compound & space group & case & theory & remark & result \\
\hline
orthorhombic Sc3GaN4 & #65 & silicon incorporated on the nitrogen sublattice (next to 2 Ga and 4 Sc), 6.25% Si doping & r²SCAN & - & length of lattice vector a 6.252 Å; b 9.409 Å; c-axis length 3.190 Å; average distance from the impurity site to the 6 nearest atoms 2.525 Å; change in average atomic volume 6.494 % \\
triclinic Cu3Nb2O8 & #2 & chromium incorporated on the copper sublattice (site 1 of 2), 1 of 6 replaced & r2SCAN+rVV10 & not the ground state & total spin magnetic moment of the cell 7 μB; highest spin moment of any atom 2.525 μB \\
NiTe & R3m & P substituting for Te, 1 in 15 & r²SCAN & - & electronic DOS in a window of about ±0.4 eV centered on the Fermi energy 0.497 states/eV per atom \\
rhombohedral Zr2AuAl3 & #166 & - & TM & - & electronic DOS in a window of about ±0.4 eV centered on the Fermi energy 0.710 states/eV per atom \\